Q: What does r2SCAN+SOC give for PbCl2-type SnCl$_2$?
A: The valence spin splitting is 0.00 meV, the valence spin splitting coefficient α is 0.00 eV Å, the conduction spin splitting is 0.00 meV and the conduction spin splitting coefficient α is 0.00 eV Å.

Task: estimate the r²SCAN result for phenacite-type LiZnAsO$_4$.
Answer: gap slope with pressure 36.2 meV/GPa, calculated gap slope with log volume -2.84 eV, calculated least direct gap slope with log volume -2.84 eV and hydrostatic bulk modulus 78.5 GPa

Task: estimate the r2SCAN+SOC result for monoclinic Na$_2$Cu$_4$S$_3$ (C2/m).
Answer: r2SCAN gap with the coupling 0.12 eV

Q: What does HSE give for trigonal FrRb$_3$Na$_2$Bi$_2$ (P3m1)?
A: The calculated band gap is 0.33 eV.

Q: What does r2SCAN+U give for orthorhombic LiCuNpO$_4$ (Imma)?
A: The nearest neighbours (Np–O) is 1.84 Å, the nearest neighbours (Cu–O) is 1.85 Å and the nearest neighbours (Li–O) is 2.00 Å.

Task: estimate the r²SCAN result for triclinic Y$_3$(BO$_3$)S$_3$ (P$\bar{1}$).
Answer: electron mass (at 2° from [1−10]) 0.42 m_e, electron mass (at 25° from the normal to the bc plane) 0.44 m_e and electron mass (normal to the ab plane) 26 m_e

Q: What does r2SCAN+rVV10 give for C3H6NNaO4 (P21/c)?
A: The mean electron mass is 8.10 electron masses.

Task: estimate the r²SCAN result for monoclinic FeV$_2$Te$_4$ (C2/m).
Answer: electrons per atom (filled shells, Fe 3d) 6.5, band centre from the Fermi level (filled shells, Fe 3d) -3.72 eV, electrons per atom (filled shells, V 3d) 3.9, band centre from the Fermi level (filled shells, V 3d) -1.80 eV, electrons per atom (filled shells, Te 5s) 1.8 and band centre from the Fermi level (filled shells, Te 5s) -11.71 eV

Task: estimate the r²SCAN result for LaGa2Al3 (C2/m) (remark: metallic, and in good metals electrons carry most of the heat).
Answer: bulk over shear modulus 2.92, longitudinal sound speed 4.66 km/s, transverse sound speed 2.26 km/s, mean sound speed 2.54 km/s, Debye temperature 278 K and minimum lattice thermal conductivity 0.69 W/(m K)

Q: What does r²SCAN give for hexagonal Lu$_3$PtAl$_3$Si$_2$ (P$\bar{6}$2m)?
A: The mean Bader charge (Lu) is 1.52 e, the mean Bader charge (Pt) is -3.99 e, the mean Bader charge (Al) is 1.47 e and the mean Bader charge (Si) is -2.49 e.

Q: What does r²SCAN give for tetragonal Y$_3$NiRh$_2$ (P4/mmm)?
A: The mean Bader basin volume (Y) is 14.9 Å³, the mean Bader basin volume (Ni) is 22.5 Å³ and the mean Bader basin volume (Rh) is 25.5 Å³.

Task: estimate the r²SCAN result for Mg4TiN4 (P-1).
Answer: elastic constant (C24) -7.7 GPa, elastic constant (C25) -7.0 GPa, elastic constant (C26) -4.0 GPa, elastic constant (C34) 10.4 GPa, elastic constant (C35) 2.2 GPa and elastic constant (C36) 26.3 GPa

Task: estimate the r²SCAN result for rhombohedral Mg$_4$RhAu$_2$ (R$\bar{3}$m).
Answer: electrons per atom (filled shells, Rh 4d) 9.0, band centre from the Fermi level (filled shells, Rh 4d) -1.79 eV, electrons per atom (filled shells, Au 5d) 9.8 and band centre from the Fermi level (filled shells, Au 5d) -5.10 eV

Task: estimate the r²SCAN result for Fe3Pt12Zn (P4/mmm).
Answer: electrons per atom (filled shells, Fe 3d) 6.4, band centre from the Fermi level (filled shells, Fe 3d) -4.14 eV, electrons per atom (filled shells, Pt 5d) 9.0, band centre from the Fermi level (filled shells, Pt 5d) -3.59 eV, electrons per atom (filled shells, Zn 3d) 10 and band centre from the Fermi level (filled shells, Zn 3d) -7.11 eV

Task: estimate the r²SCAN result for the 119Sn Mössbauer spectrum of Sr2Au6SnSi (Pmmn).
Answer: isomer shift against CaSnO3 or SnO2 (Sn) 1.65 mm/s, quadrupole splitting (Sn) 0.42 mm/s, field gradient Vzz (Sn) -4.83 ×10²¹ V/m² and field gradient's asymmetry (Sn) 0.59

Task: estimate the r2SCAN+rVV10 result for rhombohedral Pb$_2$SbAt (R$\bar{3}$m).
Answer: states at the Fermi level 0.007 per eV per atom

Q: What does r²SCAN give for tetragonal V$_5$S$_4$ (I4/m)?
A: The reflectance (450 nm) is 46 %, the reflectance (550 nm) is 47 %, the reflectance (633 nm) is 50 % and the reflectance (650 nm) is 51 %.

Q: What does r²SCAN give for rhombohedral Li$_5$HF$_4$ (R$\bar{3}$m)?
A: The mean electron mass is 0.75 electron masses.

Q: What does HSE give for orthorhombic TiSnS$_3$ (Pnma)?
A: The calculated least direct gap is 0.84 eV, the calculated band gap with spin-orbit coupling is 0.82 eV and the calculated least direct gap with spin-orbit coupling is 0.84 eV.

Task: estimate the r2SCAN+rVV10 result for Tl2CaCuCl6 (P4/mmm).
Answer: nearest neighbours (Cu–Cl) 2.22 Å, nearest neighbours (Ca–Cl) 2.58 Å and nearest neighbours (Tl–Cl) 3.39 Å

Task: estimate the r2SCAN+rVV10 result for tetragonal Th$_5$GeSb$_4$ (I4/m).
Answer: reflectance (450 nm) 42 %, reflectance (550 nm) 36 %, reflectance (633 nm) 31 % and reflectance (650 nm) 31 %

Q: What does r2SCAN+rVV10 give for trigonal CsAgPtBr$_6$ (P312)?
A: The nearest neighbours (Pt–Br) is 2.48 Å, the nearest neighbours (Ag–Br) is 2.83 Å and the nearest neighbours (Cs–Br) is 3.55 Å.

Task: estimate the r2SCAN+rVV10 result for rhombohedral InH$_3$Br$_6$ (R$\bar{3}$).
Answer: field gradient Vzz (H) 0.47 ×10²¹ V/m², field gradient's asymmetry (H) 0.08, quadrupole coupling size (H) 0.032 MHz and highest NQR line (H) 0.025 MHz

Q: What does r²SCAN give for U3CrSb5 (P63/mcm)?
A: The mean Bader basin volume (U) is 22.8 Å³, the mean Bader basin volume (Cr) is 13.3 Å³ and the mean Bader basin volume (Sb) is 29.7 Å³.